When LaSc2In [P4/mmm] (constrained to the LaY2In lattice) is calculated with r2SCAN, the lowest optical phonon at the zone centre (negative if imaginary) is 65.91 cm⁻¹.